First-principles data

| Crystal | System | Functional | Remark | Stable defect charge at E_F − E_V = 0, with E_V that of a-Al2O3 [e] | Thermodynamically stable charge state for E_F at the a-Al2O3 CBM [e] |
|---|---|---|---|---|---|
| missing O atom near the interface of amorphous Al2O3 with amorphous SiO2 | 1.2 angstroms inside the Al2O3 (amorphous) from interface 2 | HISS | one site in one model; shallow levels aren't counted; a lower structure may be missing | 2 | -2 |